Calculated properties

Task: estimate the PBEsol on rescaled r2SCAN geometries result for the Ni-O pair (Ni on Ru's site and interstitial O) in Ru in P63/mmc (96-site supercell, 1.79 Å apart, sharing no host neighbours, O beside 3 Ru) (remark: not checked against measurements).
Answer: binding energy (positive if they attract) 0.353 eV